Calculated properties

baddeleyite (zirconia), defect pair of Zr-site Y and O-site N, charge +1, spin 1/2, on the O site with 3 Zr at a mean 2.09 Å, about C1 symmetry, nucleus: Zr with 7 O at 2.07 to 2.32 Å, 3.19 Å from the atom with the most spin | DD-PBE0 on HSE06 geometries (remark: the isotropic part is numerically unsure by about 3 MHz; the isotropic part lacks core polarization) | ⁹¹Zr isotropic hyperfine coupling constant -13.9 MHz